DFT results

a-InGaZnO4 (6.9 OH/nm²), band of the Ga-O stretch of O bonded to Ga and Si (one mode per cell) at the reacting site before the step O-H* + O-SiH2(NEt2)* → (O)2SiH2* + HNEt2 (earlier: SiH2(NEt2)2 binds at O-H and loses NEt2 as HNEt2), 1.2 nm² cell / rev-vdW-DF2 (remark: such values missed their lab check in r2SCAN+rVV10; one small patch, and a learned potential made the glass) / band position (harmonic approximation): 567 cm⁻¹
a-In-Zn-O (cation ratio In:Zn = 2:1), O atom (bonded to 1 In and 2 Zn at 1.88 to 2.05 Å), defect-free, quenched sample 8 / LAK on r2SCAN geometries (remark: such values missed their lab check; a learned potential made the glass) / oxygen-17 quadrupolar coupling C_Q: 4.32 MHz
aqueous-phase scission of the Si-N linkage of the cluster Si(NH2)(OH)2-N(SiH3)2 (model for Si3N4) by HO2⁻, keeping the anion's O-O bond unbroken, 3 further explicit waters, etchant at 1 mol/L, associative path / PBE0-D3(BJ)/SMD//B3LYP-D4 (remark: this method missed its lab check; ωB97M-V's Si-N barriers are far below those from measured etch rates) / free energy of activation ΔG_act (25 °C, max. rise from reactants or any prior minimum): 66.7 kJ mol⁻¹ / log10 of the Eyring rate constant per bond (s⁻¹) at 25 °C and 1 M etchant: 1.1
amorphous In-Ga-Zn-O (In:Ga:Zn = 10:1:1), In atom (bonded to 5 O at 2.11 to 2.26 Å), defect-free, quenched sample 5 / r2SCAN with semicore states (remark: such values missed their lab check, which had only other elements; a learned potential made the glass) / ¹¹⁵In C_Q: 168 MHz
Mg3CdTe4 (P-43m), As on Te's site, an ordered alloy / r2SCAN+rVV10 / nearest-neighbor As-Mg distance (charge state +1): 2.56 angstrom / displacement of As from the lattice site in charge state +1: 0.87 angstrom / nearest-neighbor As-Mg distance (charge state 0): 2.61 angstrom / displacement of As from the lattice site in charge state 0: 0.15 angstrom
α-cristobalite SiO2(101) with 4.9 single silanols per nm², after adding 2.5 HCl per nm², one impact of a neutral 50 eV Ar atom, incident along the normal, aimed at a point 0.1 Å from the highest Si atom, on a line that passes 1.16 Å from H 0.5 Å above the top and 0.81 Å from O 0.1 Å below the top, slab at 0 K, at the moment of the greatest force on the projectile / PBEsol on r2SCAN geometries (remark: not checked against measurements; one trajectory, not a mean) / E_pot relative to the resting slab plus the isolated projectile: 11.50 eV
monoclinic HfO2 (P2_1/c, #14), nearest-neighbor Vac_{O}–Si_{Hf} pair, on the O site with 3 Hf neighbours at a mean 2.08 Å, net spin 0 μB at charge -2 and 1 μB at charge -3, in a metastable form at charge -3 / HISS (remark: a lower electronic state was found; it has rearranged away from the named sites; one charge is never the lowest (negative U); such values missed their lab check) / vertical photoionization energy for electron emission from charge state -3: 1.57 eV
ferroelectric o-phase (Pca21) Hf0.5Zr0.5O2 (001) layer between two grounded Ti-terminated TiN (111) contacts, 8 cation planes thick, ordered alloy, at -1% biaxial strain, rock-salt TiN strained to fit the film, abrupt single-domain model, polarization counted from cubic fluorite / RPBE on r2SCAN+rVV10 geometries (remark: not checked against measurements) / electric field across the film thickness (negative when opposing the polarisation): 0.2 MV/cm
BF3 adsorbed on Si0.5Ge0.5(100), with OH on each dimer's Si and H on its Ge, on alternate sides of the row, coverage 0.82 per nm², intact / r2SCAN+rVV10 (remark: not checked against measurements; one random arrangement of the alloy) / E_ads (negative for stable adsorption): -0.88 eV
α-AlF3(11-20), reaction Al* + F* + SiBr4(g) → AlBr* + SiFBr3(g) at a top Al atom (originally bonded to 5 F), 1.39 nm² cell / RPBE//r2SCAN+rVV10 (remark: not checked against measurements) / ligand-uptake reaction energy: -0.03 eV
bilayer of GaSe-type Ga2SSe (Se-Ga-Ga-S from the bottom) on ZrS2 midway between AbC AbbA and AbC BccB stacking, sites lettered from the bottom, anions in capitals, strained to a common lattice / optB86b-vdW (remark: not checked against measurements; sensitive to the choice of valence shells) / energy relative to AbC AbbA stacking: 21.25 meV per unit cell / van der Waals gap (distance between facing atomic planes): 3.185 angstrom
atomic F adsorbed on Al-terminated D023-ZrAl3(110) / rev-vdW-DF2 (remark: this method missed its lab check on binding energies) / adsorption free energy in the harmonic approximation at 200 °C and 10 Pa: -4.76 eV / adsorption free energy in the harmonic approximation at 300 °C and 10 Pa: -4.55 eV / adsorption free energy in the harmonic approximation at 400 °C and 10 Pa: -4.34 eV